Relaxed structures from a DFT study of the reaction N-H* + AlMe2Cl → N-AlMe2* + HCl (first ligand exchange) on β-Si3N4(0001) with 6.0 NH2 and 6.0 NH per nm²

They can include metastable forms, forms that only their symmetry keeps from distorting, and reference structures, such as a clean host or a free molecule. Many lattices were held, and may come from another functional. Learned potentials proposed many of the starting structures, and made any amorphous part.

A slab (1 Al, 2 C, 1 Cl, 51 H, 69 N and 45 Si atoms), relaxed in r2SCAN+rVV10 with the first 60 atoms held:
169
Lattice="13.1581 0 0 -6.5791 11.3953 0 0 0 25" pbc="T T F"
H 10.907 0.976 6
H 6.859 1.361 6
H 1.971 1.461 6
H 4.328 4.775 6
H 0.28 5.159 6
H 8.55 5.26 6
H -2.251 8.573 6
H 6.859 8.958 6
H 1.971 9.058 6
H 4.546 1.866 6.36
H -0.657 2.727 6.36
H 9.268 3.005 6.359
H -2.033 5.664 6.36
H 5.922 6.525 6.36
H 2.69 6.803 6.359
H 4.546 9.463 6.36
H -0.657 10.323 6.36
H -3.89 10.602 6.359
N 8.772 0 7.197
Si 10.487 0.212 7.197
Si 7.731 1.378 7.197
Si 1.52 2.207 7.197
N -0.203 2.392 7.197
N 4.609 2.426 7.197
N 8.752 2.779 7.197
N 2.193 3.798 7.197
Si 3.908 4.011 7.197
Si 1.152 5.177 7.197
Si 8.099 6.006 7.197
N -1.97 6.225 7.197
N 6.376 6.19 7.197
N 2.173 6.577 7.197
N -4.386 7.597 7.197
Si -2.672 7.809 7.197
Si 7.731 8.975 7.197
Si 1.52 9.804 7.197
N -0.203 9.989 7.197
N 4.609 10.023 7.197
N -4.406 10.375 7.197
N 4.386 0 8.649
N 10.985 1.02 8.649
N 1.97 1.372 8.649
N 6.782 1.406 8.649
Si 5.059 1.591 8.649
Si -1.152 2.42 8.649
Si 9.251 3.586 8.649
N -2.193 3.798 8.649
N 4.406 4.818 8.649
N 0.203 5.205 8.649
N 8.549 5.171 8.649
Si -1.52 5.39 8.649
Si 5.427 6.218 8.649
Si 2.672 7.384 8.649
N 4.386 7.597 8.649
N -2.173 8.617 8.649
N 1.97 8.969 8.649
N 6.782 9.003 8.649
Si 5.059 9.188 8.649
Si -1.152 10.017 8.649
Si -3.908 11.183 8.649
Si 10.48 0.204 10.088
Si 7.732 1.392 10.096
Si 1.506 2.206 10.104
N -0.221 2.382 10.101
N 4.603 2.411 10.089
N 8.77 2.783 10.099
N 2.188 3.797 10.126
Si 3.906 3.997 10.098
Si 1.155 5.187 10.109
Si 8.091 6.005 10.103
N -1.963 6.216 10.099
N 6.362 6.18 10.099
N 2.181 6.591 10.098
N 8.77 7.595 10.109
Si -2.669 7.802 10.101
Si 7.745 8.985 10.093
Si 1.504 9.803 10.097
N -0.22 9.981 10.104
N 4.613 10.015 10.094
N -4.402 10.394 10.095
N 2.187 11.393 10.111
N 10.961 1.022 11.55
N 6.775 1.417 11.53
N -2.201 8.614 11.547
N 6.8 9.005 11.541
Si 5.089 9.17 11.533
N 1.937 1.376 11.563
Si 5.062 1.586 11.551
Si -1.165 2.415 11.56
Si 9.264 3.6 11.557
N -2.177 3.806 11.626
N 4.394 4.801 11.554
N 0.22 5.215 11.567
N 8.553 5.178 11.555
Si -1.499 5.397 11.562
Si 5.422 6.187 11.561
Si 2.674 7.392 11.559
N 1.977 8.978 11.554
Si -1.17 9.992 11.568
Si -3.916 11.201 11.56
N 4.397 7.588 11.658
N -2.195 11.392 11.657
N 4.546 2.46 12.927
N 8.768 2.729 12.942
N -1.992 6.275 12.938
N 4.593 10.072 12.902
N -4.422 10.34 12.946
Si 10.421 0.199 12.953
Si 7.689 1.41 13
Si 1.514 2.202 13.032
N -0.202 2.363 12.979
Si 3.864 4.021 13.011
Si 1.132 5.188 13.047
Si 8.133 6.015 13.015
N 6.429 6.176 12.95
N 2.171 6.552 12.959
Si -2.672 7.835 13.031
Si 7.74 8.958 12.995
Si 1.527 9.831 12.986
N -0.162 9.934 12.959
N 8.724 0.035 13.058
N -4.381 7.599 13.106
N 2.159 3.798 13.161
H 4.145 1.822 13.615
H 2.939 6.436 13.625
H 6.075 6.848 13.631
H -3.653 10.275 13.618
H -0.56 3.023 13.669
H 8.777 3.367 13.745
H 4.63 9.494 13.733
H -0.576 10.456 13.729
H -1.707 5.808 13.795
N 6.721 1.348 14.4
N 2.103 1.396 14.434
N 4.278 4.94 14.414
H 2.728 8.369 14.402
N -2.312 8.731 14.448
N 6.762 8.866 14.419
N 8.55 5.148 14.463
N 0.162 5.163 14.478
N 2.173 9.214 14.538
H 1.851 0.432 14.593
H 6.014 2.049 14.557
H 5.252 5.138 14.589
N 10.736 0.611 14.667
H 6.319 9.701 14.774
H 11.725 0.688 14.901
H 10.298 1.495 14.927
H 0.017 6.076 14.93
H -1.376 8.668 14.855
H 9.304 5.519 15.026
H 7.782 4.87 15.059
H 1.378 8.817 15.147
H 0.577 4.573 15.191
H 7.208 8.385 15.19
H -2.963 8.525 15.199
H 7.125 0.997 15.256
H 2.122 1.933 15.29
H 3.786 4.691 15.262
Al 3.113 10.51 15.726
H 4.842 8.552 16.072
Cl 0.168 7.906 16.358
C 4.476 9.421 16.627
H 8.434 1.179 16.79
H 0.853 11.103 16.84
C 8.459 0.089 16.895
H 5.353 9.969 16.993
H 3.975 9.022 17.519
H 2.201 11.288 17.926

A slab (1 Al, 2 C, 1 Cl, 51 H, 69 N and 45 Si atoms), relaxed in r2SCAN+rVV10 with the first 60 atoms held:
169
Lattice="13.1581 0 0 -6.5791 11.3953 0 0 0 25" pbc="T T F"
H 10.907 0.976 6
H 6.859 1.361 6
H 1.971 1.461 6
H 4.328 4.775 6
H 0.28 5.159 6
H 8.55 5.26 6
H -2.251 8.573 6
H 6.859 8.958 6
H 1.971 9.058 6
H 4.546 1.866 6.36
H -0.657 2.727 6.36
H 9.268 3.005 6.359
H -2.033 5.664 6.36
H 5.922 6.525 6.36
H 2.69 6.803 6.359
H 4.546 9.463 6.36
H -0.657 10.323 6.36
H -3.89 10.602 6.359
N 8.772 0 7.197
Si 10.487 0.212 7.197
Si 7.731 1.378 7.197
Si 1.52 2.207 7.197
N -0.203 2.392 7.197
N 4.609 2.426 7.197
N 8.752 2.779 7.197
N 2.193 3.798 7.197
Si 3.908 4.011 7.197
Si 1.152 5.177 7.197
Si 8.099 6.006 7.197
N -1.97 6.225 7.197
N 6.376 6.19 7.197
N 2.173 6.577 7.197
N -4.386 7.597 7.197
Si -2.672 7.809 7.197
Si 7.731 8.975 7.197
Si 1.52 9.804 7.197
N -0.203 9.989 7.197
N 4.609 10.023 7.197
N -4.406 10.375 7.197
N 4.386 0 8.649
N 10.985 1.02 8.649
N 1.97 1.372 8.649
N 6.782 1.406 8.649
Si 5.059 1.591 8.649
Si -1.152 2.42 8.649
Si 9.251 3.586 8.649
N -2.193 3.798 8.649
N 4.406 4.818 8.649
N 0.203 5.205 8.649
N 8.549 5.171 8.649
Si -1.52 5.39 8.649
Si 5.427 6.218 8.649
Si 2.672 7.384 8.649
N 4.386 7.597 8.649
N -2.173 8.617 8.649
N 1.97 8.969 8.649
N 6.782 9.003 8.649
Si 5.059 9.188 8.649
Si -1.152 10.017 8.649
Si -3.908 11.183 8.649
Si 10.486 0.2 10.091
Si 7.735 1.387 10.096
Si 1.504 2.205 10.105
N -0.223 2.387 10.102
N 4.604 2.41 10.089
N 8.765 2.788 10.098
N 2.187 3.797 10.127
Si 3.906 3.997 10.099
Si 1.159 5.19 10.104
Si 8.086 6.01 10.1
N -1.961 6.212 10.094
N 6.359 6.184 10.095
N 2.177 6.594 10.1
N -4.384 7.598 10.124
Si -2.664 7.798 10.102
Si 7.744 8.987 10.096
Si 1.505 9.801 10.111
N -0.221 9.987 10.1
N 4.621 10.014 10.088
N -4.399 10.392 10.095
N 2.192 11.394 10.114
N 6.779 1.428 11.534
Si 9.252 3.61 11.548
N 6.801 9.003 11.547
Si 5.085 9.164 11.528
N 10.983 1.009 11.556
N 1.938 1.374 11.564
Si 5.062 1.589 11.552
Si -1.162 2.41 11.568
N -2.189 3.801 11.648
N 4.395 4.798 11.554
N 0.215 5.213 11.557
N 8.546 5.185 11.552
Si -1.5 5.387 11.553
Si 5.407 6.194 11.554
Si 2.655 7.406 11.568
N 4.382 7.588 11.644
N -2.171 8.597 11.558
N 1.953 8.982 11.571
Si -1.16 9.999 11.568
Si -3.914 11.198 11.561
N -2.194 11.392 11.655
Si 10.427 0.173 12.949
N 4.546 2.458 12.929
N 8.73 2.744 12.925
N 6.418 6.198 12.932
N -2.01 6.251 12.936
N 4.576 10.035 12.9
N -4.41 10.316 12.938
Si 7.693 1.388 12.999
Si 1.518 2.202 13.033
N -0.194 2.372 12.98
Si 3.874 4.027 13.02
Si 1.131 5.173 13.03
Si 8.112 6.008 13.012
N 2.145 6.549 12.958
Si -2.676 7.822 13.023
Si 7.726 8.949 13.012
N -0.165 9.974 12.962
N 8.734 0.033 13.065
Si 1.535 9.806 13.061
N 2.167 3.798 13.177
N -4.38 7.589 13.176
H 4.133 1.823 13.614
H 6.08 6.873 13.619
H 4.128 9.388 13.553
H -3.653 10.27 13.622
H -0.514 3.066 13.659
H -2.346 5.611 13.652
H 2.882 6.523 13.663
H -0.516 10.639 13.653
H 9.142 3.112 13.773
N 6.715 1.314 14.401
N 2.107 1.378 14.43
N 4.311 4.935 14.417
N 0.124 5.08 14.436
N -2.252 8.711 14.439
N 6.722 8.855 14.407
N 8.613 5.167 14.456
N 2.207 9.287 14.539
H 1.814 0.423 14.578
H 6.012 2.02 14.558
H 5.285 5.146 14.578
H -0.467 5.884 14.607
H -1.274 8.903 14.608
H 6.007 9.552 14.552
N 10.785 0.563 14.661
H 8.006 4.412 14.754
H 2.068 8.325 14.826
H 11.784 0.579 14.865
H 10.404 1.448 14.99
H 8.749 5.799 15.236
H 7.133 0.97 15.253
H 2.086 1.915 15.287
H 3.815 4.729 15.273
H 0.664 4.872 15.269
H -2.723 8.421 15.286
H 7.186 8.621 15.274
Al 3.065 10.473 15.709
H 4.807 8.54 16.256
H 8.55 1.317 16.659
C 4.436 9.455 16.738
C 8.598 0.251 16.917
H 3.246 7.44 16.893
H 5.332 10.053 16.958
Cl 2.363 6.527 17.111
H 0.987 11.307 17.069
H 4.039 9.186 17.727
H 9.07 0.213 17.908

A slab (1 Al, 2 C, 1 Cl, 51 H, 69 N and 45 Si atoms), relaxed in r2SCAN+rVV10 with the first 60 atoms held:
169
Lattice="13.1581 0 0 -6.5791 11.3953 0 0 0 25" pbc="T T F"
H 10.907 0.976 6
H 6.859 1.361 6
H 1.971 1.461 6
H 4.328 4.775 6
H 0.28 5.159 6
H 8.55 5.26 6
H -2.251 8.573 6
H 6.859 8.958 6
H 1.971 9.058 6
H 4.546 1.866 6.36
H -0.657 2.727 6.36
H 9.268 3.005 6.359
H -2.033 5.664 6.36
H 5.922 6.525 6.36
H 2.69 6.803 6.359
H 4.546 9.463 6.36
H -0.657 10.323 6.36
H -3.89 10.602 6.359
N 8.772 0 7.197
Si 10.487 0.212 7.197
Si 7.731 1.378 7.197
Si 1.52 2.207 7.197
N -0.203 2.392 7.197
N 4.609 2.426 7.197
N 8.752 2.779 7.197
N 2.193 3.798 7.197
Si 3.908 4.011 7.197
Si 1.152 5.177 7.197
Si 8.099 6.006 7.197
N -1.97 6.225 7.197
N 6.376 6.19 7.197
N 2.173 6.577 7.197
N -4.386 7.597 7.197
Si -2.672 7.809 7.197
Si 7.731 8.975 7.197
Si 1.52 9.804 7.197
N -0.203 9.989 7.197
N 4.609 10.023 7.197
N -4.406 10.375 7.197
N 4.386 0 8.649
N 10.985 1.02 8.649
N 1.97 1.372 8.649
N 6.782 1.406 8.649
Si 5.059 1.591 8.649
Si -1.152 2.42 8.649
Si 9.251 3.586 8.649
N -2.193 3.798 8.649
N 4.406 4.818 8.649
N 0.203 5.205 8.649
N 8.549 5.171 8.649
Si -1.52 5.39 8.649
Si 5.427 6.218 8.649
Si 2.672 7.384 8.649
N 4.386 7.597 8.649
N -2.173 8.617 8.649
N 1.97 8.969 8.649
N 6.782 9.003 8.649
Si 5.059 9.188 8.649
Si -1.152 10.017 8.649
Si -3.908 11.183 8.649
N 8.766 -0.001 10.113
Si 10.48 0.204 10.087
Si 7.732 1.392 10.096
Si 1.506 2.206 10.104
N -0.22 2.384 10.099
N 4.603 2.411 10.089
N 8.769 2.784 10.098
N 2.188 3.798 10.125
Si 3.906 3.997 10.098
Si 1.155 5.188 10.109
Si 8.091 6.005 10.103
N -1.963 6.217 10.098
N 6.361 6.181 10.098
N 2.181 6.592 10.099
N 8.771 7.595 10.106
Si -2.669 7.802 10.101
Si 7.745 8.985 10.093
Si 1.504 9.804 10.098
N -0.22 9.982 10.105
N 4.612 10.014 10.094
N -4.402 10.393 10.095
N 10.962 1.024 11.546
N 6.774 1.416 11.53
N -2.2 8.615 11.547
N 6.799 9.004 11.541
Si 5.088 9.171 11.533
N 1.936 1.376 11.563
Si 5.061 1.586 11.551
Si -1.164 2.417 11.557
Si 9.265 3.601 11.555
N -2.177 3.806 11.623
N 4.394 4.802 11.554
N 0.221 5.215 11.567
N 8.554 5.178 11.554
Si -1.499 5.398 11.561
Si 5.422 6.188 11.562
Si 2.673 7.394 11.561
N 1.978 8.98 11.556
Si -1.17 9.992 11.569
Si -3.916 11.2 11.561
N 4.396 7.589 11.66
N -2.195 11.391 11.658
Si 10.423 0.204 12.949
N 4.544 2.459 12.927
N 8.769 2.73 12.938
N -1.993 6.274 12.938
N 4.595 10.075 12.902
N -4.424 10.338 12.946
Si 7.688 1.411 12.999
Si 1.514 2.203 13.031
N -0.202 2.366 12.978
Si 3.865 4.022 13.012
Si 1.133 5.188 13.047
Si 8.135 6.014 13.015
N 6.429 6.175 12.95
N 2.168 6.554 12.961
Si -2.671 7.833 13.031
Si 7.739 8.956 12.995
Si 1.528 9.834 12.988
N -0.161 9.935 12.961
N 8.726 0.038 13.06
N -4.381 7.598 13.106
N 2.159 3.798 13.159
H 4.137 1.821 13.613
H 2.935 6.44 13.628
H 6.079 6.853 13.628
H -3.657 10.276 13.62
H -0.56 3.03 13.664
H 8.78 3.367 13.742
H 4.627 9.498 13.734
H -0.576 10.456 13.731
H -1.693 5.813 13.794
N 2.102 1.396 14.434
N 6.716 1.353 14.396
N 4.28 4.942 14.413
H 2.738 8.386 14.416
N -2.311 8.728 14.449
N 6.761 8.861 14.418
H 6.004 2.052 14.538
N 8.55 5.144 14.462
N 0.16 5.163 14.476
N 2.173 9.225 14.545
H 1.849 0.433 14.597
H 5.251 5.151 14.585
N 10.745 0.631 14.655
H 6.315 9.694 14.773
H 11.736 0.714 14.88
H 10.306 1.516 14.909
H 0.027 6.073 14.939
H -1.375 8.664 14.856
H 9.3 5.514 15.029
H 7.779 4.858 15.051
H 0.554 4.553 15.184
H 7.21 8.383 15.19
H -2.962 8.52 15.199
H 1.381 8.824 15.154
H 7.126 1.027 15.259
H 2.136 1.934 15.288
H 3.784 4.712 15.264
Al 3.113 10.54 15.719
H 4.823 8.571 16.081
Cl 0.17 7.904 16.356
C 4.469 9.449 16.629
H 8.45 1.238 16.753
H 0.865 11.168 16.849
C 8.473 0.149 16.881
H 5.354 9.991 16.987
H 3.967 9.063 17.527
H 2.231 11.371 17.911

A slab (1 Al, 2 C, 1 Cl, 51 H, 69 N and 45 Si atoms), relaxed in r2SCAN+rVV10 with the first 60 atoms held:
169
Lattice="13.1581 0 0 -6.5791 11.3953 0 0 0 25" pbc="T T F"
H 10.907 0.976 6
H 6.859 1.361 6
H 1.971 1.461 6
H 4.328 4.775 6
H 0.28 5.159 6
H 8.55 5.26 6
H -2.251 8.573 6
H 6.859 8.958 6
H 1.971 9.058 6
H 4.546 1.866 6.36
H -0.657 2.727 6.36
H 9.268 3.005 6.359
H -2.033 5.664 6.36
H 5.922 6.525 6.36
H 2.69 6.803 6.359
H 4.546 9.463 6.36
H -0.657 10.323 6.36
H -3.89 10.602 6.359
N 8.772 0 7.197
Si 10.487 0.212 7.197
Si 7.731 1.378 7.197
Si 1.52 2.207 7.197
N -0.203 2.392 7.197
N 4.609 2.426 7.197
N 8.752 2.779 7.197
N 2.193 3.798 7.197
Si 3.908 4.011 7.197
Si 1.152 5.177 7.197
Si 8.099 6.006 7.197
N -1.97 6.225 7.197
N 6.376 6.19 7.197
N 2.173 6.577 7.197
N -4.386 7.597 7.197
Si -2.672 7.809 7.197
Si 7.731 8.975 7.197
Si 1.52 9.804 7.197
N -0.203 9.989 7.197
N 4.609 10.023 7.197
N -4.406 10.375 7.197
N 4.386 0 8.649
N 10.985 1.02 8.649
N 1.97 1.372 8.649
N 6.782 1.406 8.649
Si 5.059 1.591 8.649
Si -1.152 2.42 8.649
Si 9.251 3.586 8.649
N -2.193 3.798 8.649
N 4.406 4.818 8.649
N 0.203 5.205 8.649
N 8.549 5.171 8.649
Si -1.52 5.39 8.649
Si 5.427 6.218 8.649
Si 2.672 7.384 8.649
N 4.386 7.597 8.649
N -2.173 8.617 8.649
N 1.97 8.969 8.649
N 6.782 9.003 8.649
Si 5.059 9.188 8.649
Si -1.152 10.017 8.649
Si -3.908 11.183 8.649
Si 10.48 0.204 10.087
Si 7.732 1.392 10.096
Si 1.506 2.206 10.104
N -0.22 2.383 10.1
N 4.603 2.411 10.089
N 8.77 2.784 10.099
N 2.188 3.798 10.125
Si 3.907 3.998 10.099
Si 1.155 5.188 10.11
Si 8.091 6.005 10.103
N -1.963 6.216 10.099
N 6.362 6.181 10.099
N 2.181 6.592 10.098
N 8.771 7.595 10.106
Si -2.669 7.802 10.101
Si 7.746 8.985 10.093
Si 1.504 9.804 10.097
N -0.22 9.981 10.104
N 4.612 10.014 10.094
N -4.402 10.393 10.095
N 2.187 11.394 10.111
N 10.961 1.024 11.547
N 6.774 1.415 11.529
N -2.201 8.615 11.547
N 6.799 9.006 11.541
Si 5.088 9.171 11.533
N 1.936 1.376 11.563
Si 5.061 1.586 11.551
Si -1.165 2.415 11.558
Si 9.264 3.599 11.557
N -2.177 3.805 11.625
N 4.395 4.802 11.554
N 0.22 5.215 11.568
N 8.555 5.178 11.555
Si -1.5 5.397 11.562
Si 5.423 6.187 11.563
Si 2.673 7.393 11.561
N 1.978 8.979 11.555
Si -1.17 9.993 11.569
Si -3.916 11.201 11.56
N 4.397 7.588 11.661
N -2.195 11.392 11.657
N 4.545 2.46 12.927
N 8.767 2.729 12.943
N -1.995 6.273 12.94
N 4.595 10.075 12.902
N -4.423 10.341 12.947
Si 10.422 0.202 12.951
Si 7.688 1.409 12.998
Si 1.515 2.202 13.032
N -0.201 2.364 12.978
Si 3.865 4.022 13.012
Si 1.133 5.187 13.048
Si 8.137 6.016 13.014
N 6.431 6.176 12.953
N 2.168 6.554 12.961
Si -2.672 7.834 13.031
Si 7.739 8.959 12.994
Si 1.527 9.832 12.986
N -0.162 9.934 12.96
N 8.725 0.036 13.057
N -4.381 7.601 13.102
N 2.159 3.798 13.159
H 4.143 1.822 13.615
H 2.935 6.44 13.628
H 6.079 6.855 13.629
H -3.655 10.276 13.62
H -0.564 3.021 13.668
H 8.751 3.378 13.738
H 4.63 9.497 13.734
H -0.575 10.459 13.729
H -1.663 5.827 13.793
N 6.715 1.345 14.396
N 2.103 1.397 14.435
N 4.279 4.943 14.413
H 2.737 8.38 14.407
N -2.312 8.728 14.449
N 6.763 8.863 14.419
H 6.01 2.051 14.545
N 8.554 5.144 14.458
N 0.161 5.169 14.478
N 2.173 9.219 14.54
H 1.854 0.433 14.599
H 5.253 5.146 14.586
N 10.738 0.623 14.661
H 6.318 9.697 14.775
H 11.727 0.707 14.892
H 10.296 1.507 14.915
H 0.045 6.079 14.948
H -1.374 8.668 14.853
H 9.358 5.465 14.98
H 7.795 4.926 15.09
H 0.541 4.546 15.182
H 7.213 8.384 15.19
H -2.959 8.514 15.2
H 1.382 8.817 15.15
H 7.125 1.012 15.256
H 2.14 1.936 15.289
H 3.786 4.706 15.263
Al 3.11 10.526 15.721
H 4.825 8.558 16.071
Cl 0.172 7.899 16.356
C 4.464 9.429 16.627
H 8.427 1.205 16.765
H 0.857 11.124 16.849
C 8.46 0.116 16.886
H 5.344 9.967 17.001
H 3.953 9.031 17.514
H 2.217 11.336 17.916

A slab (1 Al, 2 C, 1 Cl, 51 H, 69 N and 45 Si atoms), relaxed in r2SCAN+rVV10 with the first 60 atoms held:
169
Lattice="13.1581 0 0 -6.5791 11.3953 0 0 0 25" pbc="T T F"
H 10.907 0.976 6
H 6.859 1.361 6
H 1.971 1.461 6
H 4.328 4.775 6
H 0.28 5.159 6
H 8.55 5.26 6
H -2.251 8.573 6
H 6.859 8.958 6
H 1.971 9.058 6
H 4.546 1.866 6.36
H -0.657 2.727 6.36
H 9.268 3.005 6.359
H -2.033 5.664 6.36
H 5.922 6.525 6.36
H 2.69 6.803 6.359
H 4.546 9.463 6.36
H -0.657 10.323 6.36
H -3.89 10.602 6.359
N 8.772 0 7.197
Si 10.487 0.212 7.197
Si 7.731 1.378 7.197
Si 1.52 2.207 7.197
N -0.203 2.392 7.197
N 4.609 2.426 7.197
N 8.752 2.779 7.197
N 2.193 3.798 7.197
Si 3.908 4.011 7.197
Si 1.152 5.177 7.197
Si 8.099 6.006 7.197
N -1.97 6.225 7.197
N 6.376 6.19 7.197
N 2.173 6.577 7.197
N -4.386 7.597 7.197
Si -2.672 7.809 7.197
Si 7.731 8.975 7.197
Si 1.52 9.804 7.197
N -0.203 9.989 7.197
N 4.609 10.023 7.197
N -4.406 10.375 7.197
N 4.386 0 8.649
N 10.985 1.02 8.649
N 1.97 1.372 8.649
N 6.782 1.406 8.649
Si 5.059 1.591 8.649
Si -1.152 2.42 8.649
Si 9.251 3.586 8.649
N -2.193 3.798 8.649
N 4.406 4.818 8.649
N 0.203 5.205 8.649
N 8.549 5.171 8.649
Si -1.52 5.39 8.649
Si 5.427 6.218 8.649
Si 2.672 7.384 8.649
N 4.386 7.597 8.649
N -2.173 8.617 8.649
N 1.97 8.969 8.649
N 6.782 9.003 8.649
Si 5.059 9.188 8.649
Si -1.152 10.017 8.649
Si -3.908 11.183 8.649
N 8.77 0 10.125
Si 10.49 0.207 10.102
Si 7.738 1.394 10.101
Si 1.504 2.206 10.103
N -0.22 2.39 10.095
N 4.618 2.41 10.095
N 8.76 2.794 10.094
N 2.192 3.796 10.127
Si 3.912 3.995 10.1
Si 1.157 5.185 10.101
Si 8.088 6.008 10.101
N -1.962 6.214 10.094
N 6.362 6.19 10.093
N 2.18 6.589 10.091
N -4.385 7.598 10.127
Si -2.664 7.799 10.104
Si 7.74 8.986 10.103
Si 1.505 9.807 10.094
N -0.219 9.984 10.1
N 4.611 10.01 10.1
N -4.398 10.39 10.096
Si 5.418 6.199 11.55
Si 2.673 7.394 11.545
N 1.963 8.976 11.548
N 10.971 1.018 11.552
N 1.953 1.375 11.556
N 6.799 1.419 11.554
Si 5.081 1.585 11.558
Si -1.166 2.412 11.557
Si 9.248 3.606 11.556
N -2.192 3.804 11.645
N 4.407 4.8 11.552
N 0.215 5.22 11.552
N 8.531 5.178 11.554
Si -1.505 5.39 11.557
N 4.389 7.59 11.643
N -2.172 8.6 11.56
N 6.798 9.007 11.561
Si 5.078 9.18 11.553
Si -1.162 9.997 11.566
Si -3.907 11.2 11.557
N -2.186 11.392 11.654
N -0.159 2.416 12.938
N 4.567 2.454 12.934
N 8.75 2.737 12.938
N 6.423 6.21 12.932
N -2.008 6.259 12.936
N 2.185 6.515 12.938
N 4.576 10.059 12.931
N -4.405 10.33 12.943
Si 10.49 0.236 13.026
Si 7.721 1.377 13.023
Si 1.537 2.207 13.02
Si 3.896 4.019 13.013
Si 1.134 5.153 13.019
Si 8.12 6.002 13.023
Si -2.681 7.825 13.03
Si 7.74 8.961 13.018
Si 1.539 9.846 12.981
N -0.151 9.992 12.957
N 8.782 0.013 13.164
N 2.192 3.799 13.167
N 8.768 7.591 13.17
H 4.16 1.823 13.626
H 9.492 2.715 13.637
H -0.492 3.101 13.621
H -2.373 5.626 13.647
H 2.979 6.388 13.573
H -3.64 10.27 13.62
H 6.018 6.795 13.659
H -0.502 10.655 13.652
H 4.961 9.638 13.772
H 1.779 7.93 14.194
H 3.085 8.863 14.299
N 10.936 1.088 14.446
N 6.722 1.293 14.413
N 2.112 1.392 14.426
N 4.325 4.933 14.418
N 0.139 5.08 14.422
N 8.665 5.185 14.435
N -2.277 8.736 14.435
N 2.065 8.903 14.402
N 6.759 8.982 14.461
H 1.854 0.428 14.573
H 11.899 1.356 14.591
H 6.051 2.03 14.57
H 8.351 4.243 14.616
H 5.309 5.07 14.606
H -0.463 5.874 14.597
H -1.298 8.844 14.669
H 6.574 9.896 14.859
H 7.094 8.377 15.2
H 10.468 0.825 15.303
H 7.167 0.993 15.27
H 2.08 1.927 15.283
H 3.831 4.668 15.26
H 0.662 4.887 15.269
H 8.722 5.734 15.282
H -2.775 8.438 15.265
H 3.874 7.426 16.436
Al 1.88 9.085 16.37
H 8.587 0.295 16.609
Cl 0.234 7.695 16.735
H 4.443 9.079 16.664
H 0.333 11.12 16.795
C 3.633 8.381 16.924
C 1.382 10.877 16.999
H 3.705 8.213 18.004
H 1.494 10.905 18.09
